When a Ti₄InGeC₂(112̄0) slab in P6̄m2 (6.2 Å slab) is calculated with N12, the DOS within ~0.2 eV of EF is 0.733 states/eV per atom.
When a ZrTiMo₂C₄(010) slab in C2/m (4.6 Å slab) is calculated with SevenNet-l3i5 (machine-learned potential), the surface formation energy is 2.71 J/m^2.
When a lead dopant on an aluminum site (Pb_Al) (site 2 of 3) in InAl₃B₂As₆ in P1 (1/6 substitution) is calculated with r2SCAN, the lattice parameter a is 3.904 Å, the unit cell dimension b is 6.677 Å, the c-axis lattice parameter is 10.57 Å, the average bond length at the dopant site (4 nearest neighbors) is 2.711 Å and the relative change in mean atomic volume is 2.709 %.
We ran PBEsol on NaLa₂TlSeS₃ in Pm and found that its average electron effective mass is 0.87 m₀.
We ran r2SCAN+D3(BJ) on the neutral selenium self-interstitial (Seᵢ) in 2H-VSe₂ in P6₃/mmc (cell size N_atoms = 24) (remark: doubtful: the moment doesn't fit the electron count, so bands are partly filled on this k-mesh) and found that its M_tot per cell is 4.729 μ_B and its largest atomic spin magnetic moment is 1.046 μ_B.
We ran r2SCAN on an yttrium dopant on a zirconium site (Y_Zr) (4-fold site) in Zr₃TiO₈ in Fmm2 (1/6 substitution) and found that its M_tot per cell is 1 μ_B and its largest atomic spin magnetic moment is 0.133 μ_B.
When a neutral silicon vacancy (V_Si) in Ba₂SiSe₅ in Cm (cell size N_atoms = 32) is calculated with mBEEF (remark: doubtful: the cell, or its vacuum, may be too small for this result), the theoretical max. energy gap near EF is 0.984 eV and the theoretical energy of the lowest unoccupied state relative to the highest occupied state is 0.984 eV.
We ran HSE06 on RhBiSe in P2₁3 and found that its theoretical max. energy gap near EF is 0.720 eV and its theoretical energy of the lowest unoccupied state relative to the highest occupied state is 0.720 eV.